DFT-PBE predicts that cadmium substituting for indium (site 3 of 3) in ordered In0.5Ga0.5P (No. 156) (1 in every 9 substituted) has a substitution energy E_sub of 0.87 eV.

optB88-vdW predicts that indium substituting for silicon in CoNiSi4 (No. 123) (1-in-16 doping, with -1% equibiaxial strain parallel to (001)) has a near-Fermi-level density of states (DOS, window half-width ≈ 0.4 eV) of 0.219 states/eV per atom.

PET-OMat-S (machine-learned potential) gives a neutral Al vacancy in NiAl2 (P-3m1) (27-atom cell, Ni-rich) an E_f of 1.23 eV.

RPBE gives gallium substituting for germanium in Sn3SiGe2C6 (No. 8) (1 in every 6 substituted) (remark: doubtful: it includes the strain energy of another functional's geometry) a substitution energy E_sub of 0.49 eV.

DFT-PBEsol gives a neutral arsenic vacancy defect in Cs2NaAsO4 (No. 11) (32-atom cell, μ_i = μ_i(pure element)) (remark: doubtful) an E_f of 11.96 eV.

rev-vdW-DF2 predicts that NbW3S3Se4Te (Cm) has a mean atomic volume of 20.5 A^3/atom.

DFT-PBEsol gives the (11-20) surface of Cd5S3SeTe (R3m) (8.5 Å film) a calculated min. direct gap of 1.373 eV.

DFT-r2SCAN predicts that a neutral O interstitial in RuGe (Pm-3m) (32-atom cell, Ru-rich) has an E_f of 1.72 eV.

DFT-PBE gives a (11-20)-oriented surface of nickeline (nickel monoarsenide) (No. 194) (5.5 Å thick film) a surface energy per unit area of 1.00 J/m².

DFT-PBEsol predicts that a (110)-oriented surface of TiTaGe2Si2 (No. 22) (4.2 Å thick film) has a work function Φ of 4.50 eV.

DFT-PBEsol gives a (010)-oriented surface of Sr3P4 (No. 43) (4.3 Å thick film) an electron affinity χ of 1.91 eV.

HSEsol predicts that bismuth substituting for sulfur (site 1 of 2) in ZnPS3 (No. 12) (1 in every 18 substituted) has a calculated largest energy gap near the Fermi level of 1.098 eV and a calculated highest occupied to lowest unoccupied eigenvalue gap of 0.000 eV. Measurements on undoped ZnPS3 (C2/m) find an optical gap of 3.4 eV.

DFT-PBEsol predicts that Ta substituting for Ti in TiAu2 (I4/mmm) (20% Ta) has a near-Fermi-level density of states (DOS, window half-width ≈ 0.4 eV) of 0.674 states/eV per atom, a spin polarization ratio near the Fermi energy of 16.69 %, a total spin moment per cell of 1.292 μB and a largest atomic spin magnetic moment of 0.246 μB.

HSE06@PBE predicts that the (11-20) surface of NaTaN2 (R-3m) (6.2 Å film) has a calculated min. direct gap of 2.673 eV.

DFT-PBEsol predicts that a neutral native cadmium interstitial in ordered Cd0.2Hg0.8S (No. 119) (30-atom cell, μ_i = μ_i(pure element)) has an E_f of 1.73 eV.

DFT-r2SCAN predicts that a (111)-oriented surface of diamond (carbon) (6.2 Å slab, dangling bonds saturated with H) has an ionization potential (IP) of 3.91 eV.

SevenNet-l3i5 (machine-learned potential) gives ordered In0.4Ga0.4Al0.2As (No. 8) a Hill shear modulus of 26.75 GPa, an E_Hill of 68.99 GPa and a maximum zone-centre vibrational frequency of the computational cell of 331.0 cm-1.

DFT-PBE predicts that zirconium substituting for aluminum in GaAlO3 (No. 155) (1 in every 8 substituted) (remark: doubtful: it includes the strain energy of another functional's geometry) has a substitution energy E_sub of 1.65 eV.

DFT-PBEsol predicts that a (010) film of ordered Ba0.5Sr0.5 (~13 Å thick ({110} of the parent cubic lattice), outermost Ba replaced by Ca) has a near-Fermi-level density of states (DOS, window half-width ≈ 0.2 eV) of 1.199 states/eV per atom.

DFT (LDA) predicts that a sheet of Mo3Se2S4 (No. 1) (1 ML) (remark: doubtful: it includes the strain energy of another functional's geometry) has an E_f of -0.97 eV/atom.

WC predicts that a (010)-oriented surface of ordered Cd0.75Zn0.25S0.25Se0.75 (No. 8) (6.2 Å thick film) has an electron affinity χ of 3.83 eV.

revPBE gives a (10-10) film of Sc2In (about 9 Å thick) a work function Φ of 3.56 eV.

DFT-r2SCAN predicts that rubidium substituting for silver in silver chromium diselenide (No. 160) (1 in every 7 substituted) has a substitution energy E_sub of -1.17 eV.

RPBE predicts that indium substituting for silicon in GeSi2O6 (No. 5) (1 in every 8 substituted) (remark: doubtful: it includes the strain energy of another functional's geometry) has a substitution energy E_sub of 6.78 eV.

DFT-r2SCAN gives ZrHfTiGeO8 (No. 6) a hole effective mass (harmonic mean over directions) of 3.071 mₑ and a formation energy referenced to the Pm phases of ZrTi2GeO8 and ZrHf2GeO8 of 7.327 meV per atom.

DFT-PBE predicts that chromium(III) tantalate (No. 65) has an E_f of -2.45 eV/atom.

DFT (LDA) gives a sheet of beta-GaSe (P63/mmc) (1 layer) an ionization potential (IP) of 6.06 eV. In the lab, GaSe (phase not stated) shows an ionisation energy of 5.4 eV.

DFT (LDA) gives ZrSn3S8 (No. 10) a hole effective mass (harmonic mean over directions) of 0.524 mₑ.

DFT-PBEsol gives a (11-20)-oriented surface of L11 NiCu (4.9 Å thick film) (remark: doubtful) a near-Fermi-level density of states (DOS, window half-width ≈ 0.2 eV) of 1.375 states/eV per atom.

DFT-PBEsol gives LuFe2 (Fd-3m) an a-axis length of 7.009 Å. Experimentally, LuFe2 (Fd-3m) has a = 7.222 Å (C15 Cu2Mg type).

DFT-PBEsol predicts that carbon substituting for nitrogen (site 2 of 3) in HfZrTiN3 (No. 5) (1 in every 15 substituted) has a substitution energy E_sub of 1.78 eV.

SevenNet-0 (machine-learned potential) predicts that the (101) surface of Cu2TlTe2 (I4/mmm) (11.7 Å film) has a surface energy per unit area of 0.14 J/m².